Computed values

At the LAK ΔSCF on r²SCAN geometries level, an In atom (neighbours O at 2.09, 2.09, 2.12, 2.13 and 2.29 Å; nearest metal Zn at 3.00 Å) in low-density non-crystalline InGaZnO₄ (mass density 5.53 g/cm³) (no defects, quench #1) (remark: not checked against measurements; a learned potential made the glass) shows a ΔBE(In 3d) relative to the In mean in the defect-free film of 0.15 eV.